Simulation summary

* decomposition of surface-bound CH₃C(O)O to surface-bound CH₂C(O)O and hydrogen adatom on Ru(10-15): rev-vdW-DF2 C-H distance in the transition state (breaking bond) 1.47 Å, magnitude of the transition state's imaginary frequency (rigid slab) 852 cm-1, net Bader charge on the adsorbate in the transition state -0.79 e, zero-point correction to the forward barrier -0.17 eV
* cleavage of CH₄* into CH₃* and H* on Mo(110) with 5.3 CH₃ per nm² preadsorbed, simulation cell of 1.12 nm² in the surface plane: rev-vdW-DF2 (remark: the barrier may be too high, as the path starts above the reactants' lowest state) C-H distance in the transition state (breaking bond) 1.50 Å, magnitude of the transition state's imaginary frequency (rigid slab) 1064 cm-1, net Bader charge on the adsorbate in the transition state -0.39 e, zero-point correction to the forward barrier -0.14 eV